First-principles data

beta-Ga2O3 (C2/m), vacancy of O, on the O site with 3 Ga neighbours at a mean 1.87 Å, net spin 1 μB at charge +1 and 0 μB at charge 0, in a metastable form at charge +1 by DFT-HSE06 (remark: one charge is never the lowest (negative U); such energies were too low in their lab check) → photon energy of vertical emission on electron capture at charge +1, if radiative 0.81 eV, vertical optical transition energy for electron ionization at q = 0 3.46 eV
hydroxylated α-Al2O3(0001) surface (15.3 bridging OH nm⁻²), reaction O-H* + Zr(NEtMe)4 → O-Zr(NEtMe)3* + HNEtMe (first ligand exchange), 1.37 nm² supercell by RPBE//r²SCAN+rVV10 (remark: not checked against measurements) → energy of adsorption before reaction, with negative values for bound states 1.62 eV, reaction energy at the most stable site found, from separated reactants to separated products -0.10 eV, pre-desorption reaction energy, from separated reactants to adsorbed products 1.99 eV
Ir (Fm-3m, No. 225), interstitial H paired with Al substituting for Ir, supercell size: 108 sites by DFT-r2SCAN (remark: not checked against measurements; only an order of magnitude, with no vibrational entropy) → base-10 logarithm of the mass-action constant for pair formation at 100 °C (dilute solution, concentrations per host atom) 2.1, base-10 logarithm of the mass-action constant for pair formation at 400 °C (dilute solution, concentrations per host atom) 1.9
gaseous Al(CF3)Cl⁻, singlet, anion of: chloro(trifluoromethyl)aluminium by ωB97X-D3(BJ) → Al Hirshfeld charge -0.12 e, Hirshfeld charge on the CF₃ group -0.49 e, Cl Hirshfeld charge -0.40 e
gas-phase reaction GaCl(OiPr)2 → Ga(OiPr)2 + Cl by a collision-limit estimate on CCSD(T)//PBE0-D3(BJ) (remark: not checked against measurements) → upper bound on log10(k∞/s⁻¹) at 200 °C -30.4, upper bound on log10(k∞/s⁻¹) at 300 °C -22.2, upper bound on log10(k∞/s⁻¹) at 400 °C -16.5
ZnO (wurtzite), Be content 25% of cation sites, (0001) film, εxx = εyy = 0%, single SQS cell (Zn36Be12O48), single ferroelectric domain by DFT-PBEsol (remark: not checked against measurements) → C11 234 GPa, C12 125 GPa, C13 109 GPa, C33 245 GPa, C44 49 GPa
CCCCC* → CCC* + C2* on Al/Co-terminated CoAl(110) by harmonic transition-state theory on rev-vdW-DF2 (remark: this method missed its lab check on barriers) → log10(k1/s⁻¹), forward step, T = 200 °C -1.5, log10(k1/s⁻¹), forward step, T = 300 °C 1.1, log10(k1/s⁻¹), forward step, T = 400 °C 2.9
SiBr* on Si-terminated C54-TiSi2(111) by RPBE//rev-vdW-DF2 (remark: the same calculation in rev-vdW-DF2 missed its lab check) → formation energy taking SiH4(g), HBr(g) and H2(g) as reference states -0.51 eV
Nb2N (P-31m, No. 162), Mo diffusing by the vacancy mechanism, substituting for Nb, as a complex with a vacant Nb site by optB86b-vdW on r²SCAN geometries (remark: not checked against measurements; a lower path may be missing; activation energies built on it missed their lab check) → Em in the (001) plane 3.22 eV, maximum saddle-point energy of the dopant-moving jumps, with the lowest dopant–vacancy pair as zero 3.22 eV
bond scission of adsorbed O3 that gives O2* and O* on ruthenium (10-15) by harmonic transition-state theory on rev-vdW-DF2 (remark: this method missed its lab check on barriers; it probably has a faster way to split; no saddle, as the path falls straight to the products; further bonds break past the saddle) → log10(k1/s⁻¹), forward step, T = 200 °C 10.1, log10(k1/s⁻¹), forward step, T = 300 °C 10.5, log10(k1/s⁻¹), forward step, T = 400 °C 10.7, log10 of the reverse rate coefficient in s⁻¹ per surface site at 300 °C, for unit coverages of the reacting species -17.9, log10 of the reaction probability per incident gas molecule at 300 °C 0.0
AuCu3-type LaPb3, structure optimized with r2SCAN by DFT-PBEsol → ⟨vF⟩ 8.84 ×10⁵ m/s
polar orthorhombic (Pca21) HfO2 with Y on 12.5% of the cation sites and F on 6.25% of the anion sites, stress-free, one quasi-random Hf28Y4O60F4 cell by HSE06 on r²SCAN+rVV10 geometries (remark: not checked against measurements) → computed energy gap (counting any defect levels) 6.07 eV